Computed values

| Formula | Space group | System | Theory | Remark | ΔE_sub [eV] |
|---|---|---|---|---|---|
| Hf2CN | P4/mmm | O substitutional on N (O_N), 1 in 8 | PBE | - | -1.28 |
| InGa3Al2N6 | Cm | P substitutional on N (P_N) (site 1 of 6), 1 in 12 | SevenNet-0+D3(BJ) (machine-learned potential) | - | 3.03 |
| ThIrGa | P31m | Cu substitutional on Ir (Cu_Ir) (next to 3 Ga and 6 Th), 1 in 9 | PET-OMat-S (machine-learned potential) | - | 1.67 |
| Hf3Nb2C5 | C2/m | N substitutional on C (N_C) (site 3 of 3), 1 in 15 | r2SCAN | doubtful | -1.46 |